Calculated properties

SnS2 (stannic sulfide) [Fd-3m], (0 0 1) face, film thickness 10.4 Å by PET-MAD-S 1.6 (machine-learned potential) -> surface formation energy 0.42 J/m2
ZnSnO3 (zinc tin trioxide) [C2/m], (0 0 1) face, film thickness 22.9 Å by SevenNet-l3i5 (machine-learned potential) -> surface formation energy 0.78 J/m2
PtF4 (platinum(IV) fluoride) [Fdd2], (0 1 0) face, film thickness 9.6 Å by PBE -> surface formation energy 0.82 J/m2
wolframite nickel tungsten oxide, (0 0 1) face, film thickness 9.8 Å by r²SCAN (remark: doubtful: it includes the strain energy of another functional's geometry) -> surface formation energy 1.38 J/m2
InMg5 [P-62m], (10-10) face, film thickness 4.8 Å by PBE -> surface formation energy 0.73 J/m2
GaInP2 [Pmn21], (1 0 0) face, film thickness 8.1 Å by LDA (remark: doubtful: it includes the strain energy of another functional's geometry) -> surface formation energy 0.76 J/m2
HfTiO4 (hafnium titanate) [Pmn21], (1 0 0) face, film thickness 3.9 Å by TPSS (remark: doubtful: it includes the strain energy of another functional's geometry) -> surface formation energy 0.46 J/m2
E-phase NiSiTi, (0 0 1) face, film thickness 3.5 Å by PET-OMat-S (machine-learned potential) -> surface formation energy 2.18 J/m2
GeSiTi [C2/c], (1 1 0) face, film thickness 7.6 Å by PBEsol -> surface formation energy 2.12 J/m2
ZrSi2 [Fddd], (110) surface, 8.8 Å film by r²SCAN -> surface formation energy 2.04 J/m2
GaNiTi [P-62m], (10-10) face, film thickness 5.8 Å by PET-OMat-S (machine-learned potential) -> surface formation energy 2.09 J/m2
rock-salt CaO [Fm-3m], (110) surface, 3.4 Å film by rigid-ion Morse (force field) -> surface formation energy 1.41 J/m2 [measured: CaO (Fm-3m): mean surface energy = 1.31 J/m² (heat of solution)]
Ga4Na [I4/mmm], (1 0 0) face, film thickness 4.2 Å by PET-OMAD-S (machine-learned potential) -> surface formation energy 0.58 J/m2
BaS3Ta [P63/mmc], (10-10) face, film thickness 5.9 Å by PET-OMat-S (machine-learned potential) -> surface formation energy 0.19 J/m2
geikielite (magnesium titanium trioxide) [R-3], (11-20) face, film thickness 10.2 Å by r²SCAN (remark: doubtful: it includes the strain energy of another functional's geometry) -> surface formation energy 1.53 J/m2
BaPSe3 [P21/c], (0 1 0) face, film thickness 4.1 Å by PBE -> surface formation energy 0.36 J/m2
Au2Ni3Sn2 [C2/m], (0 0 1) face, film thickness 5.0 Å by MACE-MPA-0 (machine-learned potential) -> surface formation energy 0.84 J/m2
CN2Ta3 [Amm2], (0 1 0) face, film thickness 13.8 Å by r²SCAN (remark: doubtful: it includes the strain energy of another functional's geometry) -> surface formation energy 3.27 J/m2
CoMnPd2 [Pmmm], (1 1 0) face, film thickness 8.9 Å by MACE-MPA-0 (machine-learned potential) -> surface formation energy 1.47 J/m2
AlAsPTl [P3m1], (11-20) face, film thickness 6.2 Å by WC (remark: doubtful: it includes the strain energy of another functional's geometry) -> surface formation energy 0.49 J/m2
C2Ga13 [R-3m], (11-20) face, film thickness 7.6 Å by PBE+D3(BJ) (remark: doubtful: it includes the strain energy of another functional's geometry) -> surface formation energy 1.11 J/m2
SrHfO3 (strontium hafnium oxide) [Pnma], (1 0 0) face, film thickness 11.6 Å by vdW-DF-C09 (remark: doubtful: it includes the strain energy of another functional's geometry) -> surface formation energy 1.70 J/m2
zinc-blende indium monophosphide, (1 1 0) face, film thickness 6.3 Å by PBE+D3(BJ) (remark: doubtful: it includes the strain energy of another functional's geometry) -> surface formation energy 0.83 J/m2 [measured: surface energy = 0.86 J/m² ((110) face, fracture surface energy)]
RuIr2Si6 [I4/mmm], (100) surface, 7.9 Å film by PET-OMat-S (machine-learned potential) -> surface formation energy 1.27 J/m2